Relaxed structures from a DFT study of the etch step *OH + *OH → *O + H2O(g) (H2O forming from OH and a neighbouring OH; once the site has reacted with 2 HCl) on bare IrO2(110)

They can include metastable forms and reference structures, such as a clean host or a free molecule. Learned potentials proposed many of the starting structures, and made any amorphous part.

A slab (Cl2H2Ir36O72), relaxed in r2SCAN+rVV10 with the first 36 atoms held:
112
Lattice="11.395 0 0 -4.3741 10.5221 0 0 0 22.5" pbc="T T F"
O 0 0 6
O 8.767 1.754 6
O 6.139 3.507 6
O 3.511 5.261 6
O 0.882 7.015 6
O -1.746 8.768 6
O 2.398 0.747 7.21
Ir 4.383 0.877 7.21
Ir 10.081 0.877 7.21
O 6.369 1.006 7.21
O -0.23 2.501 7.21
Ir 1.755 2.631 7.21
Ir 7.453 2.631 7.21
O 3.741 2.76 7.21
O 8.537 4.255 7.21
Ir -0.873 4.384 7.21
Ir 4.825 4.384 7.21
O 1.113 4.513 7.21
O 5.908 6.008 7.21
Ir 2.196 6.138 7.21
Ir 7.894 6.138 7.21
O -1.516 6.267 7.21
O 3.28 7.762 7.21
Ir -0.432 7.891 7.21
Ir 5.266 7.891 7.21
O 7.251 8.021 7.21
O 0.652 9.516 7.21
Ir -3.06 9.645 7.21
Ir 2.638 9.645 7.21
O 4.623 9.774 7.21
O 0 0 8.419
O 8.767 1.754 8.419
O 6.139 3.507 8.419
O 3.511 5.261 8.419
O 0.882 7.015 8.419
O -1.746 8.768 8.419
O 4.286 0.727 9.126
O 1.656 2.481 9.129
O -1.003 4.196 9.127
O 7.77 5.945 9.127
O 5.166 7.743 9.129
O 2.535 9.495 9.126
O 6.742 1.565 10.292
Ir 3.043 1.694 10.344
O 4.12 3.319 10.291
Ir 0.401 3.456 10.342
O 1.486 5.079 10.293
Ir 9.172 5.207 10.349
O -1.139 6.831 10.301
Ir 6.547 6.958 10.342
O 7.63 8.583 10.293
Ir 3.906 8.721 10.344
O 4.993 10.34 10.291
Ir 1.287 10.467 10.344
O 1.948 0.074 10.412
Ir 8.728 1.698 10.365
O -0.681 1.828 10.427
Ir 6.102 3.45 10.365
O 8.087 3.581 10.434
Ir 3.472 5.205 10.358
O 5.46 5.334 10.427
Ir 0.844 6.96 10.37
O 2.831 7.088 10.412
Ir -1.782 8.712 10.369
O 0.202 8.842 10.408
Ir 6.984 10.465 10.358
O 4.376 0.846 11.562
O 1.804 2.704 11.552
O -0.817 4.468 11.57
O 7.949 6.221 11.57
O 5.316 7.966 11.552
O 2.611 9.626 11.562
O 8.68 1.637 12.314
O 6.064 3.382 12.314
O 3.443 5.127 12.303
O 0.805 6.885 12.336
O -1.836 8.647 12.336
O 6.923 10.409 12.303
O 2.303 0.638 13.449
O 3.215 7.633 13.449
Ir 4.298 0.76 13.549
Ir 9.99 0.769 13.539
O -0.306 2.39 13.521
Ir 1.679 2.513 13.452
O 3.666 2.644 13.54
O 8.46 4.14 13.515
Ir -0.95 4.271 13.481
Ir 4.759 4.259 13.539
O 5.835 5.896 13.521
Ir 2.165 5.995 13.533
Ir 7.819 6.023 13.481
Ir -0.506 7.781 13.541
Ir 5.187 7.777 13.452
O 0.572 9.397 13.509
Ir 2.562 9.521 13.549
Ir -3.18 9.561 13.532
O 4.545 9.662 13.539
O 6.29 0.888 13.584
Ir 7.371 2.507 13.551
O 1.046 4.392 13.626
O -1.59 6.156 13.643
O 7.165 7.913 13.625
O 8.714 1.674 14.705
O 6.085 3.428 14.705
O 3.465 5.157 14.699
O 6.943 10.44 14.699
O 0.82 6.868 14.819
O -1.857 8.654 14.819
H 1.27 7.513 15.404
H -1.434 9.318 15.404
Cl 4.056 0.709 15.833
Cl 2.608 9.279 15.833

A slab (Cl2H2Ir36O72), relaxed in r2SCAN+rVV10 with the first 36 atoms held:
112
Lattice="11.395 0 0 -4.3741 10.5221 0 0 0 22.5" pbc="T T F"
O 0 0 6
O 8.767 1.754 6
O 6.139 3.507 6
O 3.511 5.261 6
O 0.882 7.015 6
O -1.746 8.768 6
O 2.398 0.747 7.21
Ir 4.383 0.877 7.21
Ir 10.081 0.877 7.21
O 6.369 1.006 7.21
O -0.23 2.501 7.21
Ir 1.755 2.631 7.21
Ir 7.453 2.631 7.21
O 3.741 2.76 7.21
O 8.537 4.255 7.21
Ir -0.873 4.384 7.21
Ir 4.825 4.384 7.21
O 1.113 4.513 7.21
O 5.908 6.008 7.21
Ir 2.196 6.138 7.21
Ir 7.894 6.138 7.21
O -1.516 6.267 7.21
O 3.28 7.762 7.21
Ir -0.432 7.891 7.21
Ir 5.266 7.891 7.21
O 7.251 8.021 7.21
O 0.652 9.516 7.21
Ir -3.06 9.645 7.21
Ir 2.638 9.645 7.21
O 4.623 9.774 7.21
O 0 0 8.419
O 8.767 1.754 8.419
O 6.139 3.507 8.419
O 3.511 5.261 8.419
O 0.882 7.015 8.419
O -1.746 8.768 8.419
O 4.249 0.681 9.122
O 1.662 2.484 9.131
O -0.996 4.201 9.125
O 7.801 6.005 9.131
O 5.144 7.702 9.122
O 2.571 9.545 9.134
O 6.741 1.578 10.298
Ir 3.045 1.699 10.347
O 4.124 3.323 10.293
Ir 0.408 3.459 10.342
O 1.492 5.083 10.291
Ir 9.176 5.211 10.342
O -1.136 6.837 10.3
Ir 6.538 6.97 10.348
O 7.625 8.591 10.308
Ir 3.929 8.71 10.342
O 5.009 10.337 10.302
Ir 1.278 10.48 10.342
O 1.95 0.08 10.423
Ir 8.734 1.701 10.362
O -0.675 1.833 10.43
Ir 6.106 3.458 10.363
O 8.092 3.586 10.421
Ir 3.477 5.209 10.362
O 5.463 5.338 10.409
Ir 0.848 6.965 10.358
O 2.832 7.093 10.403
Ir -1.782 8.719 10.37
O 0.206 8.847 10.408
Ir 6.99 10.472 10.372
O 2.682 9.712 11.549
O 4.366 0.851 11.567
O 1.814 2.719 11.563
O -0.82 4.466 11.559
O 7.943 6.211 11.564
O 5.239 7.851 11.566
O 8.683 1.662 12.309
O 6.065 3.408 12.313
O 3.445 5.153 12.313
O 0.827 6.897 12.307
O -1.806 8.657 12.335
O 6.943 10.422 12.335
Ir 2.565 9.537 13.448
O 2.313 0.643 13.528
Ir 9.964 0.8 13.538
Ir 1.689 2.516 13.47
Ir 7.365 2.527 13.545
O 8.46 4.153 13.532
Ir -0.946 4.272 13.466
Ir 4.754 4.279 13.548
O 5.84 5.904 13.511
Ir 2.142 6.024 13.544
Ir 7.817 6.035 13.471
O 3.209 7.662 13.506
Ir -0.459 7.752 13.538
O 0.594 9.391 13.497
Ir -3.129 9.539 13.533
O 4.54 9.686 13.546
Ir 4.309 0.763 13.557
O 6.297 0.895 13.554
O -0.3 2.397 13.551
O 3.676 2.652 13.556
O 1.048 4.402 13.582
O -1.585 6.156 13.606
Ir 5.201 7.797 13.557
O 7.193 7.919 13.57
O 8.695 1.682 14.706
O 6.083 3.429 14.706
O 3.442 5.15 14.703
O 0.834 6.904 14.705
O -1.813 8.621 14.818
O 6.953 10.464 14.82
H -1.379 9.269 15.409
H 6.526 9.824 15.422
Cl 4.229 0.628 15.846
Cl 5.235 7.857 15.846

A slab (Cl2Ir36O71), relaxed in r2SCAN+rVV10 with the first 36 atoms held:
109
Lattice="11.395 0 0 -4.3741 10.5221 0 0 0 22.5" pbc="T T F"
O 0 0 6
O 8.767 1.754 6
O 6.139 3.507 6
O 3.511 5.261 6
O 0.882 7.015 6
O -1.746 8.768 6
O 2.398 0.747 7.21
Ir 4.383 0.877 7.21
Ir 10.081 0.877 7.21
O 6.369 1.006 7.21
O -0.23 2.501 7.21
Ir 1.755 2.631 7.21
Ir 7.453 2.631 7.21
O 3.741 2.76 7.21
O 8.537 4.255 7.21
Ir -0.873 4.384 7.21
Ir 4.825 4.384 7.21
O 1.113 4.513 7.21
O 5.908 6.008 7.21
Ir 2.196 6.138 7.21
Ir 7.894 6.138 7.21
O -1.516 6.267 7.21
O 3.28 7.762 7.21
Ir -0.432 7.891 7.21
Ir 5.266 7.891 7.21
O 7.251 8.021 7.21
O 0.652 9.516 7.21
Ir -3.06 9.645 7.21
Ir 2.638 9.645 7.21
O 4.623 9.774 7.21
O 0 0 8.419
O 8.767 1.754 8.419
O 6.139 3.507 8.419
O 3.511 5.261 8.419
O 0.882 7.015 8.419
O -1.746 8.768 8.419
O 4.519 1.085 9.12
O 1.86 2.779 9.13
O -0.74 4.58 9.123
O 8.028 6.344 9.124
O 5.406 8.101 9.125
O 2.739 9.801 9.128
Ir 5.728 0.067 10.34
O 2.029 0.189 10.301
Ir 3.118 1.808 10.345
O -0.602 1.94 10.3
Ir 0.48 3.566 10.341
O 8.164 3.695 10.276
Ir -2.149 5.321 10.338
O 5.535 5.45 10.275
Ir 6.619 7.075 10.343
O 2.909 7.202 10.28
Ir 3.994 8.826 10.341
O 0.274 8.964 10.281
Ir 0.041 0.061 10.4
O 6.826 1.685 10.415
Ir 8.811 1.811 10.361
O 4.193 3.441 10.415
Ir 6.18 3.569 10.357
O 1.564 5.192 10.429
Ir 3.551 5.322 10.363
O -1.064 6.946 10.436
Ir 0.923 7.077 10.363
Ir -1.71 8.83 10.36
O 5.076 10.45 10.448
O 7.702 8.699 10.455
O 4.414 0.921 11.561
O 1.708 2.561 11.563
O -0.926 4.303 11.554
O 7.829 6.036 11.556
O 5.213 7.815 11.562
O 2.58 9.562 11.553
O 8.848 1.893 12.308
O 6.22 3.646 12.304
O 3.599 5.393 12.313
O 0.98 7.14 12.31
O -1.645 8.898 12.304
O 0.084 0.128 12.391
Ir 4.478 1.014 13.547
O 6.465 1.146 13.474
Ir 1.854 2.761 13.466
Ir 7.528 2.784 13.538
O 3.829 2.902 13.481
Ir -0.772 4.527 13.454
Ir 4.913 4.525 13.54
O 1.212 4.643 13.519
Ir 2.297 6.275 13.545
Ir 7.988 6.278 13.459
O -1.42 6.401 13.51
Ir -0.318 8.019 13.54
Ir 5.36 8.041 13.471
O 0.747 9.647 13.544
Ir 2.725 9.788 13.451
O 2.504 0.876 13.569
Ir 10.111 1.061 13.585
O -0.142 2.653 13.622
O 8.631 4.394 13.577
O 5.997 6.151 13.578
O 3.37 7.906 13.587
O 7.354 8.144 13.555
Ir -2.903 9.741 13.576
O 4.692 9.921 13.561
O 8.803 1.914 14.725
O 6.235 3.664 14.694
O 3.597 5.384 14.709
O 0.962 7.122 14.705
O -1.629 8.842 14.716
Cl 0.083 0.116 15.26
Cl 4.525 1.075 15.811

A slab (Cl2Ir36O71), relaxed in r2SCAN+rVV10 with the first 36 atoms held:
109
Lattice="11.395 0 0 -4.3741 10.5221 0 0 0 22.5" pbc="T T F"
O 0 0 6
O 8.767 1.754 6
O 6.139 3.507 6
O 3.511 5.261 6
O 0.882 7.015 6
O -1.746 8.768 6
O 2.398 0.747 7.21
Ir 4.383 0.877 7.21
Ir 10.081 0.877 7.21
O 6.369 1.006 7.21
O -0.23 2.501 7.21
Ir 1.755 2.631 7.21
Ir 7.453 2.631 7.21
O 3.741 2.76 7.21
O 8.537 4.255 7.21
Ir -0.873 4.384 7.21
Ir 4.825 4.384 7.21
O 1.113 4.513 7.21
O 5.908 6.008 7.21
Ir 2.196 6.138 7.21
Ir 7.894 6.138 7.21
O -1.516 6.267 7.21
O 3.28 7.762 7.21
Ir -0.432 7.891 7.21
Ir 5.266 7.891 7.21
O 7.251 8.021 7.21
O 0.652 9.516 7.21
Ir -3.06 9.645 7.21
Ir 2.638 9.645 7.21
O 4.623 9.774 7.21
O 0 0 8.419
O 8.767 1.754 8.419
O 6.139 3.507 8.419
O 3.511 5.261 8.419
O 0.882 7.015 8.419
O -1.746 8.768 8.419
O 4.243 0.67 9.122
O 1.614 2.419 9.126
O -1.01 4.175 9.122
O 7.787 5.992 9.128
O 5.125 7.68 9.122
O 2.543 9.489 9.128
O 6.741 1.565 10.277
Ir 3.028 1.694 10.342
O 4.113 3.318 10.272
Ir 0.402 3.446 10.342
O 1.485 5.071 10.272
Ir 9.169 5.199 10.335
O -1.143 6.826 10.277
Ir 6.528 6.962 10.346
O 7.614 8.583 10.3
Ir 3.923 8.7 10.346
O 5.002 10.326 10.299
Ir 1.281 10.463 10.335
Ir 8.728 1.688 10.363
Ir 6.097 3.446 10.36
O 8.084 3.574 10.431
Ir 3.469 5.198 10.359
O 5.455 5.327 10.417
Ir 0.841 6.953 10.36
O 2.825 7.082 10.417
Ir -1.792 8.708 10.363
O 0.197 8.837 10.431
Ir 6.981 10.463 10.398
O 1.944 0.07 10.456
O -0.682 1.822 10.456
O 4.448 0.965 11.552
O 1.815 2.721 11.563
O -0.817 4.477 11.552
O 7.943 6.211 11.553
O 5.245 7.86 11.573
O 2.686 9.719 11.553
O 8.657 1.617 12.307
O 6.038 3.374 12.308
O 3.416 5.12 12.307
O 0.798 6.871 12.308
O -1.83 8.615 12.307
O 6.932 10.389 12.388
Ir 7.787 5.995 13.45
Ir 2.547 9.492 13.449
O 2.325 0.597 13.54
Ir 4.292 0.727 13.453
O -0.341 2.376 13.541
Ir 1.653 2.477 13.469
Ir 7.334 2.496 13.544
O 8.432 4.119 13.508
Ir -0.976 4.242 13.453
Ir 4.721 4.242 13.539
O 5.812 5.862 13.471
Ir 2.105 5.988 13.539
O 3.182 7.616 13.472
Ir -0.51 7.731 13.544
O 0.567 9.367 13.509
Ir 9.922 0.778 13.58
O 6.276 0.857 13.59
O 3.644 2.612 13.578
O 1.013 4.368 13.578
O -1.618 6.124 13.59
Ir 5.172 7.751 13.565
O 7.171 7.869 13.593
Ir -3.09 9.46 13.579
O 4.513 9.642 13.594
O 8.646 1.67 14.725
O 6.042 3.384 14.703
O 3.401 5.097 14.696
O 0.806 6.878 14.703
O -1.776 8.625 14.725
Cl 6.981 10.462 15.251
Cl 5.075 7.606 15.825

A slab (Cl2Ir36O71), relaxed in r2SCAN+rVV10 with the first 36 atoms held:
109
Lattice="11.395 0 0 -4.3741 10.5221 0 0 0 22.5" pbc="T T F"
O 0 0 6
O 8.767 1.754 6
O 6.139 3.507 6
O 3.511 5.261 6
O 0.882 7.015 6
O -1.746 8.768 6
O 2.398 0.747 7.21
Ir 4.383 0.877 7.21
Ir 10.081 0.877 7.21
O 6.369 1.006 7.21
O -0.23 2.501 7.21
Ir 1.755 2.631 7.21
Ir 7.453 2.631 7.21
O 3.741 2.76 7.21
O 8.537 4.255 7.21
Ir -0.873 4.384 7.21
Ir 4.825 4.384 7.21
O 1.113 4.513 7.21
O 5.908 6.008 7.21
Ir 2.196 6.138 7.21
Ir 7.894 6.138 7.21
O -1.516 6.267 7.21
O 3.28 7.762 7.21
Ir -0.432 7.891 7.21
Ir 5.266 7.891 7.21
O 7.251 8.021 7.21
O 0.652 9.516 7.21
Ir -3.06 9.645 7.21
Ir 2.638 9.645 7.21
O 4.623 9.774 7.21
O 0 0 8.419
O 8.767 1.754 8.419
O 6.139 3.507 8.419
O 3.511 5.261 8.419
O 0.882 7.015 8.419
O -1.746 8.768 8.419
O 4.238 0.662 9.12
O 1.654 2.47 9.13
O -1.01 4.177 9.123
O 7.76 5.942 9.124
O 5.131 7.688 9.125
O 2.537 9.498 9.129
O 6.736 1.566 10.281
Ir 3.038 1.687 10.344
O 4.117 3.313 10.281
Ir 0.401 3.449 10.34
O 1.486 5.073 10.279
Ir 9.169 5.202 10.338
O -1.142 6.827 10.275
Ir 6.54 6.957 10.344
O 7.621 8.583 10.295
Ir 3.916 8.708 10.342
O 5 10.332 10.299
Ir 1.273 10.469 10.341
O 1.941 0.07 10.433
Ir 8.729 1.69 10.363
O -0.681 1.824 10.448
Ir 6.099 3.448 10.361
O 8.085 3.576 10.437
Ir 3.47 5.199 10.365
O 5.456 5.33 10.436
Ir 0.843 6.954 10.361
O 2.829 7.084 10.43
Ir -1.79 8.71 10.357
O 0.199 8.835 10.415
Ir 6.981 10.462 10.397
O 4.359 0.839 11.562
O 1.803 2.704 11.559
O -0.813 4.476 11.553
O 7.959 6.233 11.557
O 5.317 7.971 11.565
O 2.688 9.721 11.554
O 8.668 1.622 12.308
O 6.043 3.379 12.306
O 3.422 5.13 12.314
O 0.805 6.876 12.309
O -1.827 8.623 12.303
O 6.933 10.392 12.39
O 2.319 0.606 13.502
Ir 4.297 0.743 13.548
O 6.279 0.875 13.544
Ir 1.668 2.482 13.463
Ir 7.344 2.504 13.539
O 3.651 2.628 13.549
O 8.448 4.12 13.508
Ir -0.959 4.242 13.455
Ir 4.729 4.25 13.541
O 5.818 5.878 13.512
Ir 2.11 5.995 13.546
Ir 7.801 5.995 13.458
O 3.189 7.63 13.518
Ir -0.505 7.741 13.539
Ir 5.173 7.76 13.473
O 0.566 9.371 13.474
Ir 2.537 9.508 13.45
Ir 9.927 0.781 13.584
O -0.325 2.376 13.553
O 1.031 4.368 13.588
O -1.6 6.124 13.581
O 7.171 7.871 13.622
Ir -3.084 9.465 13.576
O 4.506 9.646 13.632
O 8.646 1.676 14.725
O 6.069 3.416 14.696
O 3.443 5.153 14.709
O 0.807 6.89 14.704
O -1.795 8.592 14.714
Cl 6.954 10.41 15.259
Cl 4.262 0.677 15.813

A slab (Cl2Ir36O71), relaxed in r2SCAN+rVV10 with the first 36 atoms held:
109
Lattice="11.395 0 0 -4.3741 10.5221 0 0 0 22.5" pbc="T T F"
O 0 0 6
O 8.767 1.754 6
O 6.139 3.507 6
O 3.511 5.261 6
O 0.882 7.015 6
O -1.746 8.768 6
O 2.398 0.747 7.21
Ir 4.383 0.877 7.21
Ir 10.081 0.877 7.21
O 6.369 1.006 7.21
O -0.23 2.501 7.21
Ir 1.755 2.631 7.21
Ir 7.453 2.631 7.21
O 3.741 2.76 7.21
O 8.537 4.255 7.21
Ir -0.873 4.384 7.21
Ir 4.825 4.384 7.21
O 1.113 4.513 7.21
O 5.908 6.008 7.21
Ir 2.196 6.138 7.21
Ir 7.894 6.138 7.21
O -1.516 6.267 7.21
O 3.28 7.762 7.21
Ir -0.432 7.891 7.21
Ir 5.266 7.891 7.21
O 7.251 8.021 7.21
O 0.652 9.516 7.21
Ir -3.06 9.645 7.21
Ir 2.638 9.645 7.21
O 4.623 9.774 7.21
O 0 0 8.419
O 8.767 1.754 8.419
O 6.139 3.507 8.419
O 3.511 5.261 8.419
O 0.882 7.015 8.419
O -1.746 8.768 8.419
O 4.241 0.664 9.121
O 1.655 2.474 9.13
O -1.006 4.189 9.125
O 7.789 5.988 9.132
O 5.132 7.685 9.121
O 2.564 9.533 9.134
O 6.739 1.572 10.292
Ir 3.043 1.693 10.344
O 4.12 3.319 10.287
Ir 0.402 3.454 10.341
O 1.484 5.079 10.276
Ir 9.17 5.204 10.345
O -1.143 6.831 10.301
Ir 6.532 6.963 10.348
O 7.622 8.582 10.301
Ir 3.926 8.704 10.341
O 5.006 10.329 10.28
Ir 1.277 10.475 10.342
O 1.949 0.073 10.432
Ir 8.73 1.693 10.366
O -0.678 1.826 10.427
Ir 6.102 3.452 10.365
O 8.087 3.578 10.432
Ir 3.469 5.204 10.36
O 5.456 5.331 10.416
Ir 0.835 6.965 10.361
O 2.825 7.089 10.405
Ir -1.785 8.711 10.377
O 0.201 8.843 10.425
Ir 6.993 10.461 10.361
O 4.367 0.848 11.565
O 1.814 2.721 11.557
O -0.822 4.466 11.563
O 7.947 6.217 11.568
O 5.24 7.854 11.566
O 2.687 9.716 11.552
O 8.678 1.638 12.314
O 6.057 3.386 12.316
O 3.432 5.134 12.309
O 0.82 6.873 12.296
O 6.909 10.408 12.292
O -1.826 8.645 12.359
O 2.307 0.631 13.49
Ir 9.989 0.762 13.546
O -0.307 2.384 13.518
Ir 1.679 2.505 13.459
Ir 7.366 2.51 13.549
O 8.45 4.139 13.527
Ir -0.961 4.264 13.47
Ir 4.744 4.262 13.543
O 5.827 5.885 13.483
Ir 2.126 6.01 13.545
Ir 7.803 6.018 13.476
O 3.194 7.646 13.479
Ir -0.478 7.753 13.545
O 0.586 9.383 13.499
Ir 2.557 9.525 13.451
Ir -3.169 9.552 13.533
Ir 4.303 0.749 13.555
O 6.292 0.882 13.568
O 3.665 2.636 13.559
O 1.032 4.389 13.595
O -1.603 6.151 13.645
Ir 5.186 7.774 13.558
O 7.176 7.908 13.59
O 4.537 9.662 13.558
O 8.708 1.668 14.7
O 6.074 3.418 14.704
O 3.428 5.134 14.689
O 0.82 6.9 14.705
O 6.956 10.441 14.695
Cl 4.179 0.578 15.812
Cl 5.143 7.709 15.818
